[r²SCAN] Pt (platinum) (Fm-3m, cubic), in tension along [111], other stresses relaxed (remark: a lower, probably false magnetic state was set aside): length of the most stretched Pt–Pt bond at 0% tensile strain = 2.786 angstrom, length of the most stretched Pt–Pt bond at 1% tensile strain = 2.801 angstrom, length of the most stretched Pt–Pt bond at 2.5% tensile strain = 2.824 angstrom